Computed values

Within transition-state theory on RPBE//r2SCAN+rVV10, the reaction O-H* + AlMe2Cl → O-AlMe2* + HCl (first ligand exchange) on α-cristobalite SiO2(101) with 4.9 single silanols per nm² (1.63 nm² cell) (remark: r2SCAN+rVV10 missed its lab check on barriers; this method's largest rise lies between other states) is found to have a log10 of the rate of crossing the barrier in s⁻¹ (from the gas at 1 Torr, per free site, 400 °C) of -2.8, a log10 of the rate constant of crossing the barrier in s⁻¹ (from the adsorbed state, 100 °C) of 3.2, a log10 of the rate constant of crossing the barrier in s⁻¹ (from the adsorbed state, 200 °C) of 5.2, a log10 of the rate constant of crossing the barrier in s⁻¹ (from the adsorbed state, 300 °C) of 6.4 and a log10 of the rate constant of crossing the barrier in s⁻¹ (from the adsorbed state, 400 °C) of 7.3.